We ran r2SCAN ΔSCF on r2SCAN+rVV10 geometries on a surface Al atom (bonded to 3 O, and to Cl of the adsorbate; 0.5 Å above the adsorbate-free surface's top heavy atom) beside reacted WOCl4 (split into Cl2OW (on Al and O) and 2 × Cl (on Al)) on pristine (0001) facet of α-phase Al2O3 (θ = 0.73 nm⁻²) (remark: its lab check passed, but had no case like this; other products may be lower) and found that its core-level Al 2p3/2 binding-energy shift (relative to the substrate's own line) is -0.66 eV, its initial-state part of the Al 2p3/2 shift (relative to the substrate's own line) is -0.94 eV and its final-state (screening) part of the Al 2p3/2 shift (relative to the substrate's own line) is 0.28 eV.